Calculated properties

EAM (force field) gives Al3Co2 intermetallic (space group #164) a shear modulus (Hill average) of 64.78 GPa, a Young's modulus (Hill average) of 168.8 GPa, an elastic constant C11 of 226.0 GPa, an elastic constant C12 of 105.7 GPa, an elastic constant C13 of 94.98 GPa and an elastic constant C33 of 244.2 GPa.
DFT (PBEsol) gives KNa5O2S (space group Cm) a shear modulus (Hill average) of 13.07 GPa, a Young's modulus (Hill average) of 33.61 GPa, a highest zone-centre vibration of the computed cell of 386.6 cm⁻¹, an energy of mixing from K6O2S and Na6O2S in the P-31m structure of -3.301 meV/atom, a Poisson's ratio (Hill average) of 0.286 and a longitudinal speed of sound in a polycrystal of 4.815 km/s.
PET-OMAD-S (machine-learned potential) predicts that half-Heusler ZrPdGe (space group F-43m) has a shear modulus (Hill average) of 44.91 GPa, a Young's modulus (Hill average) of 120.7 GPa, an elastic constant C11 of 169.7 GPa, an elastic constant C12 of 108.5 GPa, an elastic constant C44 of 58.11 GPa and a Poisson's ratio (Hill average) of 0.344.
PET-OMAD-S (machine-learned potential) predicts that AuGaSnS4 (space group I-4) has a shear modulus (Hill average) of 17.83 GPa, a Young's modulus (Hill average) of 45.91 GPa, an elastic constant C11 of 49.02 GPa, an elastic constant C12 of 23.75 GPa, an elastic constant C13 of 31.44 GPa and an elastic constant C33 of 57.46 GPa.
PET-OMAD-S (machine-learned potential) gives BeSiP2 (space group #122) a shear modulus (Hill average) of 62.47 GPa, a Young's modulus (Hill average) of 153.3 GPa, an elastic constant C11 of 151.7 GPa, an elastic constant C12 of 62.21 GPa, an elastic constant C13 of 64.30 GPa and an elastic constant C33 of 156.3 GPa.
PET-OMAD-S (machine-learned potential) gives MgSn2 intermetallic (space group #166) a shear modulus (Hill average) of 13.14 GPa, a Young's modulus (Hill average) of 35.47 GPa, an elastic constant C11 of 56.18 GPa, an elastic constant C12 of 30.44 GPa, an elastic constant C13 of 32.86 GPa and an elastic constant C33 of 50.01 GPa.
DFT (PBEsol) predicts that Cs2TaOF5 (space group #107) has a shear modulus (Hill average) of 4.92 GPa, a Young's modulus (Hill average) of 13.19 GPa, an elastic constant C11 of 20.74 GPa, an elastic constant C12 of 11.94 GPa and an elastic constant C13 of 10.01 GPa.
GFN1-xTB (tight binding) gives ordered AlP0.8As0.2 (space group #82) a shear modulus (Hill average) of 36.59 GPa, a Young's modulus (Hill average) of 93.39 GPa, an elastic constant C11 of 110.0 GPa, an elastic constant C12 of 45.07 GPa, an elastic constant C13 of 53.58 GPa and an elastic constant C33 of 101.8 GPa.
rVV10 gives Sc2CF2 (space group #164) a shear modulus (Hill average) of 59.00 GPa, a Young's modulus (Hill average) of 142.5 GPa, an elastic constant C11 of 255.4 GPa, an elastic constant C12 of 73.14 GPa and an elastic constant C13 of 56.82 GPa.
PET-OMat-S (machine-learned potential) gives ZrPt5As (zirconium platinum arsenide) (space group #123) a shear modulus (Hill average) of 53.94 GPa, a Young's modulus (Hill average) of 147.2 GPa, an elastic constant C11 of 250.2 GPa, an elastic constant C12 of 150.9 GPa, an elastic constant C13 of 149.1 GPa and an elastic constant C33 of 227.5 GPa.
PET-OMat-S (machine-learned potential) predicts that MgYAlPb2 intermetallic (space group #156) has a shear modulus (Hill average) of 19.56 GPa, a Young's modulus (Hill average) of 51.48 GPa, an elastic constant C11 of 75.86 GPa, an elastic constant C12 of 34.13 GPa, an elastic constant C13 of 31.70 GPa and an elastic constant C33 of 73.36 GPa.
Stillinger-Weber (force field) predicts that HgZn3S3Te (space group #160) has a shear modulus (Hill average) of 24.27 GPa, a Young's modulus (Hill average) of 67.14 GPa, an elastic constant C11 of 143.7 GPa, an elastic constant C12 of 79.16 GPa, an elastic constant C13 of 79.23 GPa and an elastic constant C33 of 108.1 GPa.
MACE-MPA-0 (machine-learned potential) gives MgZn4SeTe4 (space group Imm2) a shear modulus (Hill average) of 19.38 GPa, a Young's modulus (Hill average) of 50.84 GPa, a Poisson's ratio (Hill average) of 0.312, a longitudinal speed of sound in a polycrystal of 3.782 km/s, a transverse speed of sound in a polycrystal of 1.978 km/s and an elastic Debye temperature of 213.6 K.
PET-MAD-S 1.6 (machine-learned potential) predicts that Rb2PdF2Cl2 (space group Pmm2) has a shear modulus (Hill average) of 11.04 GPa, a Young's modulus (Hill average) of 28.02 GPa, a Poisson's ratio (Hill average) of 0.269, a longitudinal speed of sound in a polycrystal of 3.108 km/s, a transverse speed of sound in a polycrystal of 1.748 km/s and an elastic Debye temperature of 197.1 K.
DFT (PBEsol) predicts that MgPb3S3Se (space group R3m) has a shear modulus (Hill average) of 30.54 GPa, a Young's modulus (Hill average) of 78.66 GPa, an elastic constant C11 of 93.98 GPa, an elastic constant C12 of 40.95 GPa and an elastic constant C13 of 47.69 GPa.
DFT (PBEsol) predicts that BiSb3O8 (space group #5) has a shear modulus (Hill average) of 61.37 GPa, a Young's modulus (Hill average) of 150.9 GPa, a highest zone-centre vibration of the computed cell of 746.0 cm⁻¹, an energy of mixing from BiO2 and SbO2 in the C2/c structure of -100.9 meV/atom, a Poisson's ratio (Hill average) of 0.230 and a longitudinal speed of sound in a polycrystal of 4.821 km/s.
MACE-MPA-0 (machine-learned potential) gives AgCuZnSnTe4 (space group #82) a shear modulus (Hill average) of 13.90 GPa, a Young's modulus (Hill average) of 37.36 GPa, an elastic constant C11 of 50.38 GPa, an elastic constant C12 of 35.09 GPa, an elastic constant C13 of 34.19 GPa and an elastic constant C33 of 51.68 GPa.
DFT (PBEsol) gives TlRhF6 (thallium rhodium fluoride) (space group #148) a shear modulus (Hill average) of 19.49 GPa, a Young's modulus (Hill average) of 49.37 GPa, an elastic constant C11 of 53.52 GPa, an elastic constant C12 of 12.51 GPa and an elastic constant C13 of 33.62 GPa.
PET-OMat-S (machine-learned potential) predicts that SrPdZn3 intermetallic (space group #107) has a shear modulus (Hill average) of 15.34 GPa, a Young's modulus (Hill average) of 42.03 GPa, an elastic constant C11 of 71.98 GPa, an elastic constant C12 of 34.89 GPa, an elastic constant C13 of 50.70 GPa and an elastic constant C33 of 73.17 GPa.
Stillinger-Weber (force field) predicts that Hg5Se4Te (space group R3m) has a shear modulus (Hill average) of 17.07 GPa, a Young's modulus (Hill average) of 45.85 GPa, an elastic constant C11 of 72.20 GPa, an elastic constant C12 of 37.07 GPa, an elastic constant C13 of 35.28 GPa and an elastic constant C33 of 78.02 GPa.
PET-MAD-S 1.6 (machine-learned potential) gives BaHOAt (space group #12) a shear modulus (Hill average) of 5.70 GPa, a Young's modulus (Hill average) of 15.11 GPa, a highest zone-centre vibration of the computed cell of 3718 cm⁻¹, a Poisson's ratio (Hill average) of 0.326, a longitudinal speed of sound in a polycrystal of 2.078 km/s and a transverse speed of sound in a polycrystal of 1.055 km/s.
DFT (PBEsol) predicts that NaLiAg2HfS4 (space group #111) has a shear modulus (Hill average) of 11.69 GPa, a Young's modulus (Hill average) of 31.24 GPa, a highest zone-centre vibration of the computed cell of 427.7 cm⁻¹, an energy of mixing from NaAg3HfS4 and NaLi3HfS4 in the P-43m structure of -5.937 meV/atom, a Poisson's ratio (Hill average) of 0.337 and a longitudinal speed of sound in a polycrystal of 3.346 km/s.
PET-OMat-S (machine-learned potential) predicts that Ta3Ni2 intermetallic (space group #139) has a shear modulus (Hill average) of 42.68 GPa, a Young's modulus (Hill average) of 119.3 GPa, an elastic constant C11 of 223.9 GPa, an elastic constant C12 of 212.8 GPa, an elastic constant C13 of 153.4 GPa and an elastic constant C33 of 264.0 GPa.
PET-MAD-S 1.6 (machine-learned potential) gives Sr2SH2 (space group #139) a shear modulus (Hill average) of 28.12 GPa, a Young's modulus (Hill average) of 70.72 GPa, an elastic constant C11 of 127.7 GPa, an elastic constant C12 of 4.75 GPa, an elastic constant C13 of 17.57 GPa and an elastic constant C33 of 102.7 GPa.
SevenNet-0 (machine-learned potential) gives EuNi3 (space group R-3m) a shear modulus (Hill average) of 36.58 GPa, a Young's modulus (Hill average) of 97.01 GPa, an elastic constant C11 of 193.0 GPa, an elastic constant C12 of 71.92 GPa, an elastic constant C13 of 44.18 GPa and an elastic constant C33 of 144.6 GPa.
MACE-MPA-0 (machine-learned potential) predicts that CaMgS2O8 (space group #164) has a shear modulus (Hill average) of 29.57 GPa, a Young's modulus (Hill average) of 77.61 GPa, an elastic constant C11 of 132.7 GPa, an elastic constant C12 of 72.41 GPa, an elastic constant C13 of 33.38 GPa and an elastic constant C33 of 97.15 GPa.
PET-OMat-S (machine-learned potential) gives CaAuSb (calcium gold antimonide) (space group #186) a shear modulus (Hill average) of 23.75 GPa, a Young's modulus (Hill average) of 60.59 GPa, an elastic constant C11 of 115.2 GPa, an elastic constant C12 of 64.39 GPa, an elastic constant C13 of 26.48 GPa and an elastic constant C33 of 35.55 GPa.
DFT (PBEsol) predicts that Lu4S4TeSe (space group #12) has a shear modulus (Hill average) of 29.77 GPa, a Young's modulus (Hill average) of 75.28 GPa, a Poisson's ratio (Hill average) of 0.264, a longitudinal speed of sound in a polycrystal of 3.751 km/s and a transverse speed of sound in a polycrystal of 2.123 km/s.
GAM gives Mg6NPSb2 (space group #225) a shear modulus (Hill average) of 39.12 GPa, a Young's modulus (Hill average) of 95.80 GPa, an elastic constant C11 of 114.5 GPa, an elastic constant C12 of 29.70 GPa and an elastic constant C44 of 37.09 GPa.
DFT (PBEsol) gives CsScCdCl6 (cesium scandium cadmium chloride) (space group #149) a shear modulus (Hill average) of 5.93 GPa, a Young's modulus (Hill average) of 15.86 GPa, an elastic constant C11 of 30.60 GPa, an elastic constant C12 of 15.68 GPa and an elastic constant C13 of 11.49 GPa.
DFT-LDA gives Cs2SnSb2 (cesium tin antimonide) (space group #72) a shear modulus (Hill average) of 4.54 GPa, a Young's modulus (Hill average) of 12.51 GPa, a Poisson's ratio (Hill average) of 0.377, a longitudinal speed of sound in a polycrystal of 2.205 km/s, a transverse speed of sound in a polycrystal of 0.980 km/s and an elastic Debye temperature of 93.19 K.
PET-MAD-S 1.6 (machine-learned potential) predicts that Ta3ZrC4 (tantalum zirconium carbide) (space group #47) has a shear modulus (Hill average) of 148.0 GPa, a Young's modulus (Hill average) of 369.6 GPa, a Poisson's ratio (Hill average) of 0.249, a longitudinal speed of sound in a polycrystal of 6.011 km/s, a transverse speed of sound in a polycrystal of 3.475 km/s and an elastic Debye temperature of 508.0 K.